Computed values

According to hybrid DFT (HSE06), nitrogen at an interstitial site in amorphous La<sub>0.1818</sub>Hf<sub>0.1818</sub>O<sub>0.6364</sub> (mean over sites) (remark: this method failed its lab check; a learned potential made the glass) has a trap level E<sub>t</sub> − E<sub>v</sub> (0/-3) of 2.73 eV and a trap depth E<sub>c</sub> − E<sub>t</sub> (0/-3) of 2.60 eV.
At the hybrid DFT (HSE06) level, a chromium dopant on a lanthanum site in amorphous La<sub>0.4</sub>O<sub>0.6</sub> (mean over sites) (remark: this method failed its lab check; a learned potential made the glass) shows a trap level E<sub>t</sub> − E<sub>v</sub> (+3/+2) of 0.75 eV, a trap depth E<sub>c</sub> − E<sub>t</sub> (+3/+2) of 4.01 eV, a trap level E<sub>t</sub> − E<sub>v</sub> (+2/+1) of 1.49 eV, a trap depth E<sub>c</sub> − E<sub>t</sub> (+2/+1) of 3.27 eV, a trap level E<sub>t</sub> − E<sub>v</sub> (+1/0) of 2.28 eV and a donor ionization energy (+1/0) of 2.48 eV.
According to DFT (r2SCAN), Ba on La's site in amorphous La2Si2O7 (mean over sites) (remark: the same calculation in HSE06 failed its lab check; a learned potential made the glass) has an acceptor ionization energy (0/-1) of 0.49 eV.
According to DFT (r2SCAN), a tellurium dopant on a hafnium site in amorphous Hf<sub>0.3333</sub>O<sub>0.6667</sub> (mean over sites) (remark: the same calculation in HSE06 failed its lab check; a learned potential made the glass) has a trap level E<sub>t</sub> − E<sub>v</sub> (+2/+1) of 1.73 eV, a trap level E<sub>t</sub> − E<sub>v</sub> (+1/0) of 1.11 eV, an acceptor ionization energy (0/-1) of 3.21 eV and a trap level E<sub>t</sub> − E<sub>v</sub> (+2/0) of 1.42 eV.
At the hybrid DFT (HSE06) level, a carbon dopant on an oxygen site in amorphous Zr<sub>0.3333</sub>O<sub>0.6667</sub> (mean over sites) (remark: this method failed its lab check; a learned potential made the glass) shows a trap level E<sub>t</sub> − E<sub>v</sub> (+2/-2) of 3.17 eV and a trap depth E<sub>c</sub> − E<sub>t</sub> (+2/-2) of 2.04 eV.
At the DFT (r2SCAN) level, Sb on Si's site in amorphous Si3N4 (mean over sites) (remark: the same calculation in HSE06 failed its lab check in oxides; a learned potential made the glass) shows a trap level E<sub>t</sub> − E<sub>v</sub> (+1/0) of 0.92 eV, an acceptor ionization energy (0/-1) of 0.95 eV and a trap level E<sub>t</sub> − E<sub>v</sub> (+1/-1) of 0.94 eV.
At the hybrid DFT (HSE06) level, Pd on Y's site in amorphous Y2O3 (mean over sites) (remark: this method failed its lab check; a learned potential made the glass) shows a trap level E<sub>t</sub> − E<sub>v</sub> (-2/-3) of 3.32 eV, a trap depth E<sub>c</sub> − E<sub>t</sub> (-2/-3) of 1.87 eV, a trap level E<sub>t</sub> − E<sub>v</sub> (+1/-1) of 1.62 eV, a trap depth E<sub>c</sub> − E<sub>t</sub> (+1/-1) of 3.57 eV, a trap level E<sub>t</sub> − E<sub>v</sub> (-1/-3) of 3.29 eV and a trap depth E<sub>c</sub> − E<sub>t</sub> (-1/-3) of 1.90 eV.
According to hybrid DFT (HSE06), a silicon-on-oxygen antisite defect in amorphous Si<sub>0.4</sub>N<sub>0.4</sub>O<sub>0.2</sub> (mean over sites) (remark: this method failed its lab check in oxides; a learned potential made the glass) has a trap level E<sub>t</sub> − E<sub>v</sub> (+2/+1) of 1.70 eV, a trap depth E<sub>c</sub> − E<sub>t</sub> (+2/+1) of 2.99 eV, a trap level E<sub>t</sub> − E<sub>v</sub> (+1/0) of 1.88 eV, a donor ionization energy (+1/0) of 2.80 eV, an acceptor ionization energy (0/-1) of 3.41 eV and a trap depth E<sub>c</sub> − E<sub>t</sub> (0/-1) of 1.27 eV.
At the hybrid DFT (HSE06) level, Nb on W's site in amorphous WO3 (mean over sites) (remark: this method failed its lab check; a learned potential made the glass; the carrier often lies away from the defect) shows a trap level E<sub>t</sub> − E<sub>v</sub> (-1/-2) of 3.48 eV, a trap depth E<sub>c</sub> − E<sub>t</sub> (-1/-2) of 0.28 eV, a trap level E<sub>t</sub> − E<sub>v</sub> (-2/-3) of 3.62 eV, a trap depth E<sub>c</sub> − E<sub>t</sub> (-2/-3) of 0.14 eV, a trap level E<sub>t</sub> − E<sub>v</sub> (-1/-3) of 3.55 eV and a trap depth E<sub>c</sub> − E<sub>t</sub> (-1/-3) of 0.21 eV.
According to hybrid DFT (HSE06), a rhenium dopant on an aluminum site in amorphous Al<sub>0.4</sub>O<sub>0.6</sub> (mean over sites) (remark: this method failed its lab check; a learned potential made the glass) has an acceptor ionization energy (0/-1) of 4.44 eV and a trap depth E<sub>c</sub> − E<sub>t</sub> (0/-1) of 1.02 eV.
According to DFT (r2SCAN), a chlorine dopant on an oxygen site in amorphous Si<sub>0.3333</sub>O<sub>0.6667</sub> (mean over sites) (remark: the same calculation in HSE06 failed its lab check; a learned potential made the glass) has a trap level E<sub>t</sub> − E<sub>v</sub> (+1/0) of 4.04 eV, an acceptor ionization energy (0/-1) of 3.90 eV and a trap level E<sub>t</sub> − E<sub>v</sub> (+1/-1) of 3.97 eV.
At the hybrid DFT (HSE06) level, Ni on Al's site in amorphous Al3O3N (mean over sites) (remark: this method failed its lab check in oxides; a learned potential made the glass; the carrier often lies away from the defect) shows a trap level E<sub>t</sub> − E<sub>v</sub> (+1/0) of 0.80 eV and a donor ionization energy (+1/0) of 3.77 eV.